DFT results

DFT-LDA run on KNaGa2Si2 [P4mm] finished: cell volume per atom = 21.9 Å³ per atom
r2SCAN meta-GGA run on Ta3Nb3Cd3Ag [Amm2] finished: average distance d_avg from Nb to the 8 nearest atoms = 2.889 Å
DFT (PBEsol) run on MoPt2 [Immm], -1.5% uniaxial strain along [100] finished: frequency of the lowest Γ-point optical mode (negative values denote imaginary frequencies) = 110.8 cm⁻¹
SevenNet-0 (machine-learned potential) run on ScPdNi4 [F-43m] finished: VRH shear modulus G = 47.44 GPa, VRH Young's modulus = 131.2 GPa, elastic stiffness coefficient c11 = 240.5 GPa, elastic stiffness coefficient c12 = 159.3 GPa, elastic stiffness coefficient c44 = 52.66 GPa, polycrystalline Poisson's ratio ν (Hill average) = 0.383
r2SCAN meta-GGA run on BiMoN3 [Pmc2_1] finished: calculated Eg = 1.12 eV
r²SCAN+D3(BJ)-ATM run on Ca2AlBiO6 [R3] finished: electron band mass = 0.60 mₑ
DFT-LDA run on Fe3Co2 [Fmmm] finished: mean density of states in a window of roughly ±0.4 eV centred on EF = 1.156 states/eV per atom, spin polarization near the Fermi level = -32.67 %, highest spin magnetic moment among all atomic sites = 2.429 μB
DFT (PBEsol) run on Sc3In3GaN7 [R3m] (remark: without LO-TO splitting) finished: ω_max(Γ) = 629 cm⁻¹